[r2SCAN+rVV10] Si(100)-(2×1) with two H per dimer, one on each dimer atom, reaction SiMe3(NMe2) → SiMe3* + NMe2* (opening one of the surface's Si-Si bonds; SiMe3(NMe2) = (dimethylamino)trimethylsilane), supercell area of 1.18 nm²: Si-Si separation at the saddle point (bond formed in the reaction) = 2.64 angstrom, N–Si separation at the saddle point for the bond that forms = 1.85 angstrom, Si–N separation at the saddle point for the bond that breaks = 2.30 angstrom, Si-Si distance at the transition state, for a bond that the reaction breaks = 3.63 angstrom, minimum possible magnitude of the transition state's imaginary frequency = 118 1/cm